Simulation summary

HSE06 (partly with r2SCAN force constants) + T-matrix and Boltzmann transport gives Au on Si's site in 4H-SiC (P63mc) (4H polytype, hexagonal (h) Si site, charge -1, 2 unpaired electrons, no free-carrier scattering, 1e20 defects/cm³, 300 K, relaxation-time approximation) (remark: the same calculation in r2SCAN missed its lab check on dopants that give free carriers; the defect's scattering is probably a little low; leaves out scattering by the defect's spin or reorientation; from a small supercell, whose images affect the defect strongly; the force constants are rough) a frequency below which phonons carry 50% of the heat of 5.8 THz and a Λ$_{ph}$ at 50% cumulative κ$_{ph}$ of 74 nm.
r2SCAN + T-matrix and Boltzmann transport predicts that a substitutional titanium dopant in carbon (Fd$\bar{3}$m) (neutral defects, 1 × 10²⁰ cm⁻³, 300 K, RTA) (remark: this method missed its lab check) has a frequency below which phonons carry 50% of the heat of 4.8 THz and a Λ$_{ph}$ at 50% cumulative κ$_{ph}$ of 1800 nm.
PBEsol (partly with r2SCAN force constants) + T-matrix and Boltzmann transport gives interstitial O in zinc-blende GaP (F-43m) (charge -2, no free-carrier scattering, 1e20 defects/cm³, 300 K, relaxation-time approximation) (remark: the same calculation in r2SCAN missed its lab check on dopants that give free carriers; the defect's scattering is probably a little low) a frequency below which phonons carry 50% of the heat of 1.3 THz and a Λ$_{ph}$ at 50% cumulative κ$_{ph}$ of 660 nm.
r2SCAN + T-matrix and Boltzmann transport predicts that a tantalum-on-indium substitution in c-indium(III) oxide (In site with C2 symmetry, charge state +2, free-carrier scattering neglected, defect concentration 1 × 10²⁰ cm⁻³, at 300 K, within the RTA) (remark: this method missed its lab check on dopants that give free carriers; the defect's scattering is probably a little low) has a frequency below which phonons carry 50% of the heat of 1.4 THz and a Λ$_{ph}$ at 50% cumulative κ$_{ph}$ of 130 nm.